Sc2Ni3Rh3B4 (scandium nickel rhodium boride) (#65) / DFT (r2SCAN) (remark: doubtful: the cell and its end members may not have kept one structure) / energy of mixing from ScRh3B2 and ScNi3B2 in the P6/mmm structure 13.93 meV/atom
Sc2Ni5RhB4 (Cmmm) / hybrid DFT (HSE06) (remark: doubtful: the cell and its end members may not have kept one structure) / energy of mixing from ScRh3B2 and ScNi3B2 in the P6/mmm structure -8.818 meV/atom